{"formula": "SbICl2", "sg": "No. 62", "xc": "r²SCAN+D4", "mass per unit volume [g/cm^3]": 3.88}
{"formula": "ZnTe", "sg": "No. 181", "xc": "r²SCAN+rVV10", "mass per unit volume [g/cm^3]": 6.29, "formation energy with respect to competing phases [meV atom⁻¹]": 141, "E_coh [eV per atom]": 2.49, "lab value": "ZnTe (F-43m): cohesive energy 2.28 eV per atom (printed per chemical bond, four bonds per atom pair); ZnTe (zincblende, F-43m): density 5.636 g/cm³"}